DFT results

A C atom (in C2H5S; bonded to 3 H and C) of reacted EtSH (split into C2H5S (on Al) and H (on O)) on clean α-Al2O3(1-102) surface (coverage 0.82 per nm²) was studied in HSE06 ΔSCF on r2SCAN+rVV10 geometries (remark: its lab check passed, but had no case like this; other products may be lower), where its E_B(C 1s) (adsorbate-free surface E_vac = 0, calibrated to one experimental line) equals 289.99 eV.

Within PBEsol ΔSCF on r2SCAN+rVV10 geometries, a C atom (in a molecule with no bond to the surface; bonded to 3 H and N; one of 10 alike) of intact adsorbed Ta(NMe2)5 on hydroxylated α-cristobalite SiO2(101) (single silanols, 4.9 OH/nm²) (coverage 0.61 per nm²) (remark: its lab check passed, but had no case like this; at best metastable, as a reacted form is lower) is found to have an E_B(C 1s) (adsorbate-free surface E_vac = 0, calibrated to one experimental line) of 290.48 eV.

A C atom (bonded to 3 H, and to Hf of the surface) of intact adsorbed AlMe3 on fluorinated (-111) face of monoclinic-phase HfO2 carrying 18.3 fluorine atoms per square nanometer (coverage 0.76 per nm²) was studied in PBEsol ΔSCF on r2SCAN+rVV10 geometries (remark: its lab check passed, but had no case like this; the surface is metastable, as it has a lower form; partly dissociated, with a bond stretched by over 18%; at best metastable, as a reacted form is lower; a bond of the surface opens), where its E_B(C 1s) (adsorbate-free surface E_vac = 0, calibrated to one experimental line) equals 290.11 eV.

A C atom (in C9H21O3Ti; bonded to 3 H and C; one of 6 alike) of the adsorbed product of the step O-H* + Ti(OiPr)4 → O-Ti(OiPr)3* + iPrOH on Ge(100)-(2×1), with one OH and one H on each dimer, and every OH on the same side of the row (coverage 0.78 per nm²) was studied in PBEsol ΔSCF on r2SCAN+rVV10 geometries (remark: its lab check passed, but had no case like this; the product may have lower forms), where its E_B(C 1s) (adsorbate-free surface E_vac = 0, calibrated to one experimental line) equals 289.47 eV.

A C atom (in a molecule with no bond to the surface; bonded to 2 H and 2 C; one of 2 alike) of intact adsorbed BuNH2 on Si(100)-(2×1) with every dimer capped by one OH and one H, the OH groups aligned on one side of the row (coverage 0.85 per nm²) was studied in r2SCAN ΔSCF on r2SCAN+rVV10 geometries (remark: the surface is metastable, as it has a lower form), where its E_B(C 1s) (adsorbate-free surface E_vac = 0, calibrated to one experimental line) equals 289.51 eV.